Computed values

Q: What does optB88-vdW give for the (0001) surface of Pt2Ag (space group P-3m1) (14.0 Å film) (remark: doubtful: it includes the strain energy of another functional's geometry)?
A: The surface energy per unit area is 1.30 J/m2.

Q: What does BLYP give for the (101) surface of U2N2Te (space group I4/mmm) (11.0 Å film) (remark: doubtful: it includes the strain energy of another functional's geometry)?
A: The surface energy per unit area is 0.79 J/m2.

Task: estimate the r²SCAN result for the (11-20) face of Mo3MnGa2C2 (space group P3m1) (6.0 Å thick film).
Answer: surface energy per unit area 2.19 J/m2

Task: estimate the r2SCAN+D3(BJ)-ATM result for the (100) face of ZrTiAg (space group P4/nmm) (10.4 Å thick film).
Answer: surface energy per unit area 2.05 J/m2

Task: estimate the HSE result for the (001) face of MnCu2Zn6 (space group C2/m) (11.3 Å thick film) (remark: not the ground state; doubtful: it includes the strain energy of another functional's geometry).
Answer: surface energy per unit area 1.10 J/m2

Task: estimate the r2SCAN+SOC result for the (110) face of Y4NbN5 (space group I4) (15.8 Å thick film) (remark: doubtful: it includes the strain energy of another functional's geometry).
Answer: surface energy per unit area 1.82 J/m2

Q: What does r²SCAN give for the (110) face of Sc4AgCu (space group P4/mmm) (4.6 Å thick film)?
A: The surface energy per unit area is 1.16 J/m2.

Task: estimate the rev-vdW-DF2 result for the (100) face of CdZn4SeTe4 (space group Imm2) (6.4 Å thick film) (remark: doubtful: it includes the strain energy of another functional's geometry).
Answer: surface energy per unit area 0.40 J/m2

Q: What does GGA-PBEsol give for the (001) face of Au8In2Ge (space group Immm) (17.7 Å thick film)?
A: The surface energy per unit area is 1.00 J/m2.

Task: estimate the SCAN+rVV10 result for the (10-10) face of CsMo3S3 (space group P63/m) (8.0 Å thick film) (remark: doubtful: it includes the strain energy of another functional's geometry).
Answer: surface energy per unit area 0.27 J/m2

Task: estimate the MACE-MPA-0 (machine-learned potential) result for the (101) face of Mg4HfAg5 (space group P4/mmm) (9.4 Å thick film).
Answer: surface energy per unit area 1.08 J/m2

Task: estimate the r²SCAN result for the (10-10) face of LaScNi2Ga2 (space group P-3m1) (3.7 Å thick film).
Answer: surface energy per unit area 1.66 J/m2

Q: What does r2SCAN+SOC give for the (10-10) surface of Y3PtAu2In3 (space group P-62m) (6.6 Å film) (remark: doubtful: it includes the strain energy of another functional's geometry)?
A: The surface energy per unit area is 1.43 J/m2.

Task: estimate the r2SCAN+D3(BJ)-ATM result for the (110) face of Ti2TaNb8 (space group C2/m) (8.6 Å thick film).
Answer: surface energy per unit area 2.69 J/m2

Q: What does r²SCAN give for the (100) face of SrLaNiO4 (space group I4mm) (5.7 Å thick film)?
A: The surface energy per unit area is 1.42 J/m2.

Q: What does HSE give for the (10-11) face of Ag2Cu3 (space group R-3m) (9.4 Å thick film) (remark: doubtful: it includes the strain energy of another functional's geometry)?
A: The surface energy per unit area is 0.97 J/m2.

Q: What does optB88-vdW give for the (001) face of CaAg4P2 (space group P42/mnm) (8.2 Å thick film) (remark: doubtful: it includes the strain energy of another functional's geometry)?
A: The surface energy per unit area is 0.94 J/m2.

Q: What does vdW-DF give for the (100) face of TiTa8 (space group I4/mmm) (9.8 Å thick film) (remark: doubtful: it includes the strain energy of another functional's geometry)?
A: The surface energy per unit area is 2.51 J/m2.

Q: What does r2SCAN+SOC give for the (100) face of InAl2As3 (space group Cmc21) (12.3 Å thick film) (remark: doubtful: it includes the strain energy of another functional's geometry)?
A: The surface energy per unit area is 0.73 J/m2.

Q: What does PET-OMat-S (machine-learned potential) give for the (100) surface of ZnAl (space group P4/nmm) (9.8 Å film)?
A: The surface energy per unit area is 0.85 J/m2.

Task: estimate the HSE result for the (111) surface of Ti6CSb2 (space group Fm-3m) (9.6 Å film) (remark: doubtful: it includes the strain energy of another functional's geometry).
Answer: surface energy per unit area 1.48 J/m2

Q: What does PET-MAD-S 1.6 (machine-learned potential) give for the (10-10) face of HfPo (space group P63/mmc) (12.8 Å thick film)?
A: The surface energy per unit area is 0.00 J/m2.

Q: What does GGA-PBEsol give for the (001) face of Zr2Nb2C3 (space group C2/m) (16.0 Å thick film)?
A: The surface energy per unit area is 2.47 J/m2.

Task: estimate the r2SCAN+SOC result for the (100) face of BaGa4 (space group I4/mmm) (9.1 Å thick film).
Answer: surface energy per unit area 0.76 J/m2